Simulation summary

* C₃Sc₂W₂ in P-1, Ta_{W}, on 1 of 10 sublattice sites: GGA-PBEsol DOS within ~0.4 eV of EF 0.332 states/eV per atom
* AlAsC₂Nb₄ in P-6m2, V_{Nb} (q = 0) (site 1 of 2), 32-atom cell, μi = μi(pure element): HSE (remark: doubtful: it includes the strain energy of another functional's geometry) formation enthalpy 3.58 eV
* rutile-type silica, Cr_{Si}, on 1 of 16 sublattice sites: v2-sregTM total magnetization of the cell 2.017 Bohr magnetons, maximum local spin moment 1.888 Bohr magnetons
* Ba₂CaNbO₆ in C2/m, (010) facet, 11.9 Å thick layer: GGA-PBEsol DOS within ~0.2 eV of EF 0.985 states/eV per atom
* Ag₄AlZn₂ in Cmmm, In_{Al}, on 1 of 4 sublattice sites: PET-OMAD-S (machine-learned potential) substitutional energy 0.34 eV
* O₈SiSrV₂ in P-3: BEEF-vdW (remark: doubtful) hole effective mass (harmonic mean over directions) 1.877 m0
* D019 InNi₃, (0001) facet, 6.2 Å thick layer: MACE-MPA-0 (machine-learned potential) surface energy γ 1.46 J m-2
* Ca2Cr3O8 in C2/m, (110) surface, 5.1 Å film: PBEsol+SOC DOS within ~0.2 eV of EF 0.369 states/eV per atom, maximum local spin moment 2.734 Bohr magnetons, highest atom-resolved orbital moment mL in absolute value 0.031 Bohr magnetons
* Ba₂MoO₆W in Fm-3m: WC DOS within ~0.4 eV of EF 0.319 states/eV per atom, spin polarization near the Fermi level 5.67 %, maximum local spin moment 1.080 Bohr magnetons
* PtSr₂Zn in P2₁/m, (010) facet, 8.8 Å thick layer: GGA-PBEsol E_vac − EF 2.85 eV
* CsF₆LaRb₂ in C2/m: HSE volume 24.9 Å³/atom
* Al₂BP₃ in Imm2, (100) facet, 5.4 Å thick layer: r2SCAN+D3(BJ) electron affinity (EA) 5.13 eV